| Crystal | Symmetry | Theory | Theoretical density [g cm⁻³] | Decomposition energy (negative if stable) [meV/atom] | Cohesive energy [eV atom⁻¹] |
|---|---|---|---|---|---|
| Ba2CuO2I | R-3m, rhombohedral | r2SCAN+rVV10 | 5.03 | 8 | 4.78 |